AgAuCdO4 (space group P-1, no. 2) by TASK -> computed band gap 1.22 eV
Al5B20C2N23 (space group P1), close pair by HSE06 -> computed widest gap near the Fermi level 4.273 eV, computed gap between filled and empty levels 4.273 eV
Mg2CdZnTe4 (space group Amm2, no. 38), neutral missing tellurium atom (v_{Te}) (next to 1 Cd, 2 Mg and 1 Zn), 48-site supercell by AM05 -> computed widest gap near the Fermi level 1.475 eV, computed gap between filled and empty levels 1.475 eV
CrRh8 (space group I4/mmm) by r2SCAN -> lattice constant a 8.021 Å, lattice constant c 3.766 Å
CsRbSr2Cl6 (space group Cmmm, no. 65) by PBEsol+D3(BJ) -> shear modulus (Hill average) 9.94 GPa, Young's modulus (Hill average) 26.58 GPa, highest zone-centre vibration of the computed cell 249.7 cm⁻¹, Poisson's ratio (Hill average) 0.337, longitudinal speed of sound in a polycrystal 3.589 km/s, transverse speed of sound in a polycrystal 1.780 km/s
In3AlAs2Sb2 (space group P3m1, no. 156), (11-20) surface plane, d_slab = 4.4 Å by r2SCAN -> electron affinity 3.60 eV
Ca2SiGeO6 (space group Fm-3m, no. 225) by MACE-MPA-0 (machine-learned potential) -> shear modulus (Hill average) 137.9 GPa, Young's modulus (Hill average) 329.0 GPa, highest zone-centre vibration of the computed cell 861.7 cm⁻¹, Poisson's ratio (Hill average) 0.193, longitudinal speed of sound in a polycrystal 8.901 km/s, transverse speed of sound in a polycrystal 5.489 km/s
MoReS3Se (space group Pmm2), Bi substituting for Re (next to 4 S and 2 Se), 1 in 4 by HSE06+D3(BJ) (remark: doubtful: it includes the strain energy of another functional's geometry) -> substitution energy 3.21 eV
Cs2Hg3I8 (space group Cm, no. 8), neutral missing iodine atom (v_{I}) (site 2 of 5), 26-site supercell by r²SCAN0 (remark: doubtful) -> computed widest gap near the Fermi level 1.955 eV
VCoNi2 (space group P4/mmm, no. 123) by r2SCAN -> volume 10.7 Å³/atom
SeS (space group P2_12_12_1, no. 19), substitutional arsenic on the sulfur site (As_{S}) (site 2 of 2), 1-in-16 replacement by optB88-vdW (remark: doubtful: it includes the strain energy of another functional's geometry) -> substitution energy 0.60 eV
YCuS2 (space group P3m1, no. 156) by SevenNet-l3i5+D3(BJ) (machine-learned potential) -> bulk modulus 85 GPa
chalcopyrite ZnSiP2, substitutional nickel on the zinc site (Ni_{Zn}), 1-in-8 replacement by PBEsol+DMFT -> largest lasting moment of a d shell in the paramagnet 0.446 μB, largest instantaneous moment of a d shell 1.014 μB
CsNa2CuO2 (space group Fmmm, no. 69) by PBEsol (remark: doubtful: it relaxed to a cell whose proportions differ from the given one's by over 8%) -> onset of strong absorption (10 per μm) 3.051 eV, reflectance at 589 nm 15.30 %, refractive index at 589 nm 2.285, extinction coefficient at 589 nm 0.003, refractive index at 193 nm 1.448, extinction coefficient at 193 nm 1.150
AgCuGa (space group P-6m2, no. 187), neutral boron in an interstitial position (B_{i}), 36-atom supercell, referenced to the pure elements by HSE06 (remark: doubtful: it includes the strain energy of another functional's geometry) -> formation energy 2.74 eV
CrPS4 (space group C2/m, no. 12) by r²SCAN+rVV10 -> mean spacing of the layers 6.134 Å